Calculated properties

DFT-r2SCAN predicts that La3Nb2P2N4 in I4/mmm has a La-5d N(EF) per eV per La atom of 0.14, a La-4f N(EF) per eV per La atom of 0.048, a Nb-4d N(EF) per eV per Nb atom of 0.52, a P-3p N(EF) per eV per P atom of 0.15 and a N-2p N(EF) per eV per N atom of 0.033. DFT-r2SCAN gives tetragonal Hf₂TaBi in P4/mmm, no. 123 a Hf-5d N(EF) per eV per Hf atom of 0.68, a Ta-5d N(EF) per eV per Ta atom of 0.67, a Bi-6s N(EF) per eV per Bi atom of 0.066 and a Bi-6p N(EF) per eV per Bi atom of 0.11. DFT-r2SCAN gives triclinic AuGe₁₃Si₁₇P in P1, no. 1 an Au-5d N(EF) per eV per Au atom of 0.23, a Ge-4s N(EF) per eV per Ge atom of 0.011, a Ge-4p N(EF) per eV per Ge atom of 0.063, a Si-3p N(EF) per eV per Si atom of 0.098 and a P-3p N(EF) per eV per P atom of 0.042. DFT-r2SCAN predicts that tetragonal Pd₅InBi in P4/mmm, no. 123 has a Pd-4d N(EF) per eV per Pd atom of 0.13, an In-5s N(EF) per eV per In atom of 0.039, an In-5p N(EF) per eV per In atom of 0.19, a Bi-6s N(EF) per eV per Bi atom of 0.047 and a Bi-6p N(EF) per eV per Bi atom of 0.31. r2SCAN+U predicts that monoclinic Ag₂Ni₂RhO₆ in C2/m, no. 12 has an Ag-4d N(EF) per eV per Ag atom of 0.14, a Ni-3d N(EF) per eV per Ni atom of 0.20, a Rh-4d N(EF) per eV per Rh atom of 0.92 and an O-2p N(EF) per eV per O atom of 0.25. r2SCAN+rVV10 gives monoclinic SbP₂ in C2/m, no. 12 a Sb-5s N(EF) per eV per Sb atom of 0.015, a Sb-5p N(EF) per eV per Sb atom of 0.064 and a P-3p N(EF) per eV per P atom of 0.092. DFT-r2SCAN gives La2CoSn2 in C2/m a La-5d N(EF) per eV per La atom of 0.34, a La-4f N(EF) per eV per La atom of 0.044, a Co-3d N(EF) per eV per Co atom of 0.40, a Sn-5s N(EF) per eV per Sn atom of 0.008 and a Sn-5p N(EF) per eV per Sn atom of 0.18. DFT-r2SCAN predicts that Ca3Pd7Au2 in R-3m has a Ca-3d N(EF) per eV per Ca atom of 0.11, a Pd-4d N(EF) per eV per Pd atom of 0.52 and an Au-5d N(EF) per eV per Au atom of 0.086. DFT-r2SCAN predicts that Pd8InAl2 in C2/m has a Pd-4d N(EF) per eV per Pd atom of 0.26, an In-5s N(EF) per eV per In atom of 0.081, an In-5p N(EF) per eV per In atom of 0.34 and an Al-3p N(EF) per eV per Al atom of 0.31. DFT-r2SCAN gives monoclinic Y₂GaSn in P2₁/m, no. 11 an Y-4d N(EF) per eV per Y atom of 0.98, a Ga-4s N(EF) per eV per Ga atom of 0.010, a Ga-4p N(EF) per eV per Ga atom of 0.29, a Sn-5s N(EF) per eV per Sn atom of 0.008 and a Sn-5p N(EF) per eV per Sn atom of 0.21. DFT-r2SCAN predicts that monoclinic Pd₃Pt₃Au₂ in C2/m, no. 12 has a Pd-4d N(EF) per eV per Pd atom of 1.39, a Pt-5d N(EF) per eV per Pt atom of 1.64 and an Au-5d N(EF) per eV per Au atom of 0.33. DFT-r2SCAN predicts that Mg8AgZn2 in C2/m has an Ag-4d N(EF) per eV per Ag atom of 0.021 and a Zn-3d N(EF) per eV per Zn atom of 0.004. DFT-r2SCAN predicts that trigonal V₂Mo₆Cr in P-3m1, no. 164 has a V-3d N(EF) per eV per V atom of 0.63, a Mo-4d N(EF) per eV per Mo atom of 0.35 and a Cr-3d N(EF) per eV per Cr atom of 0.72. DFT-r2SCAN gives monoclinic Mg₂Ag₅Ga₂ in C2/c, no. 15 an Ag-4d N(EF) per eV per Ag atom of 0.041, a Ga-4s N(EF) per eV per Ga atom of 0.069 and a Ga-4p N(EF) per eV per Ga atom of 0.47. DFT-r2SCAN gives tetragonal BaZn₂GeSi in I4mm, no. 107 a Ba-5d N(EF) per eV per Ba atom of 0.14, a Zn-3d N(EF) per eV per Zn atom of 0.007, a Ge-4s N(EF) per eV per Ge atom of 0.013, a Ge-4p N(EF) per eV per Ge atom of 0.21 and a Si-3p N(EF) per eV per Si atom of 0.20. DFT-r2SCAN gives orthorhombic ScPt₂Ga in Cmcm, no. 63 a Sc-3d N(EF) per eV per Sc atom of 0.69, a Pt-5d N(EF) per eV per Pt atom of 0.18, a Ga-4s N(EF) per eV per Ga atom of 0.066 and a Ga-4p N(EF) per eV per Ga atom of 0.48. DFT-r2SCAN predicts that tetragonal Mg₂Zr₂CuAgAu₂ in P-4m2, no. 115 has a Zr-4d N(EF) per eV per Zr atom of 1.01, a Cu-3d N(EF) per eV per Cu atom of 0.12, an Ag-4d N(EF) per eV per Ag atom of 0.078 and an Au-5d N(EF) per eV per Au atom of 0.077. DFT-r2SCAN gives quaternary Heusler VFeCoAl in F-43m, no. 216 a V-3d N(EF) per eV per V atom of 0.45, a Fe-3d N(EF) per eV per Fe atom of 0.34, a Co-3d N(EF) per eV per Co atom of 0.37 and an Al-3p N(EF) per eV per Al atom of 0.13. DFT-r2SCAN gives tetragonal Mg₂Pt₄CuSi₃ in P-4m2, no. 115 a Pt-5d N(EF) per eV per Pt atom of 0.19, a Cu-3d N(EF) per eV per Cu atom of 0.13 and a Si-3p N(EF) per eV per Si atom of 0.44. DFT-r2SCAN predicts that Sr3Ir2In3 in C2/m has a Sr-4d N(EF) per eV per Sr atom of 0.22, an Ir-5d N(EF) per eV per Ir atom of 0.56, an In-5s N(EF) per eV per In atom of 0.036 and an In-5p N(EF) per eV per In atom of 0.41. DFT-r2SCAN predicts that orthorhombic Ni₅AlSi₂ in Pbam, no. 55 has a Ni-3d N(EF) per eV per Ni atom of 0.54, an Al-3p N(EF) per eV per Al atom of 0.15 and a Si-3p N(EF) per eV per Si atom of 0.34. DFT-r2SCAN predicts that CuAgAl in I4mm has a Cu-3d N(EF) per eV per Cu atom of 0.055, an Ag-4d N(EF) per eV per Ag atom of 0.040 and an Al-3p N(EF) per eV per Al atom of 0.27. DFT-r2SCAN predicts that tetragonal Ho₂Au₂In in P4/mbm, no. 127 has a Ho-5d N(EF) per eV per Ho atom of 0.82, an Au-5d N(EF) per eV per Au atom of 0.068, an In-5s N(EF) per eV per In atom of 0.038 and an In-5p N(EF) per eV per In atom of 0.45. DFT-r2SCAN predicts that Ca2Ni7InP3 in I-4m2 has a Ca-3d N(EF) per eV per Ca atom of 0.18, a Ni-3d N(EF) per eV per Ni atom of 0.66, an In-5s N(EF) per eV per In atom of 0.030, an In-5p N(EF) per eV per In atom of 0.25 and a P-3p N(EF) per eV per P atom of 0.37. r2SCAN+U gives tetragonal Sr₂CoTiO₆ in P4/mmm, no. 123 a Sr-4d N(EF) per eV per Sr atom of 0.001, a Co-3d N(EF) per eV per Co atom of 0.14, a Ti-3d N(EF) per eV per Ti atom of 0.021 and an O-2p N(EF) per eV per O atom of 0.088. DFT-r2SCAN gives SrMgAuGe2 in I-4m2 a Sr-4d N(EF) per eV per Sr atom of 0.18, an Au-5d N(EF) per eV per Au atom of 0.086, a Ge-4s N(EF) per eV per Ge atom of 0.026 and a Ge-4p N(EF) per eV per Ge atom of 0.33. DFT-r2SCAN gives tetragonal HfZr₁₂In₃ in P4/mmm, no. 123 a Hf-5d N(EF) per eV per Hf atom of 0.76, a Zr-4d N(EF) per eV per Zr atom of 0.96, an In-5s N(EF) per eV per In atom of 0.028 and an In-5p N(EF) per eV per In atom of 0.29. DFT-r2SCAN gives monoclinic Y₂ScGa₂ in C2/m, no. 12 an Y-4d N(EF) per eV per Y atom of 0.69, a Sc-3d N(EF) per eV per Sc atom of 0.80, a Ga-4s N(EF) per eV per Ga atom of 0.013 and a Ga-4p N(EF) per eV per Ga atom of 0.30. DFT-r2SCAN predicts that tetragonal La₂Rh₄AuGe₃ in P-4m2, no. 115 has a La-5d N(EF) per eV per La atom of 0.52, a La-4f N(EF) per eV per La atom of 0.080, a Rh-4d N(EF) per eV per Rh atom of 0.46, an Au-5d N(EF) per eV per Au atom of 0.14, a Ge-4s N(EF) per eV per Ge atom of 0.054 and a Ge-4p N(EF) per eV per Ge atom of 0.39. DFT-r2SCAN gives monoclinic La₂Ga₃Ge₂ in C2/m, no. 12 a La-5d N(EF) per eV per La atom of 0.50, a La-4f N(EF) per eV per La atom of 0.11, a Ga-4s N(EF) per eV per Ga atom of 0.075, a Ga-4p N(EF) per eV per Ga atom of 0.17, a Ge-4s N(EF) per eV per Ge atom of 0.027 and a Ge-4p N(EF) per eV per Ge atom of 0.20. DFT-r2SCAN predicts that orthorhombic Y₁₂Co₅Bi in Immm, no. 71 has an Y-4d N(EF) per eV per Y atom of 0.48, a Co-3d N(EF) per eV per Co atom of 0.40, a Bi-6s N(EF) per eV per Bi atom of 0.011 and a Bi-6p N(EF) per eV per Bi atom of 0.14. DFT-r2SCAN gives monoclinic Sr₃Ag₂Sn₇ in P2/m, no. 10 a Sr-4d N(EF) per eV per Sr atom of 0.29, an Ag-4d N(EF) per eV per Ag atom of 0.057, a Sn-5s N(EF) per eV per Sn atom of 0.055 and a Sn-5p N(EF) per eV per Sn atom of 0.35.